First-principles data

| Formula | Space group | Method | Magnetization M [μB/atom] |
|---|---|---|---|
| orthorhombic NaCuSn2 | Cmcm | r2SCAN | 0.00 |